First-principles data

When the reaction O-H* + MoOF4 → O-MoOF3* + HF at a full inhibitor layer of (dimethylamino)trimethylsilane (bound by SiMe3(NMe2) + H* → SiC3H9* + C2H7N; 2.8 per nm²), less one molecule per cell, on amorphous SiO₂ film surface with an areal OH density of 4.1/nm² (1.45 nm² supercell) is calculated with ωB97M-V//r2SCAN+rVV10 (remark: not checked against measurements; one patch of a glass that a learned potential made; the slab has a lower form), the transition-state energy (relative to the separated reactants) is 0.25 eV, the activation barrier (from the adsorbed state) is 1.07 eV, the shift of the transition-state energy by the inhibitor (inhibited less uninhibited surface, each at its best site) is 0.68 eV, the reaction energy (from the separated reactants to the adsorbed products) is -0.56 eV and the reaction energy (from the separated reactants to the separated products) is 0.11 eV.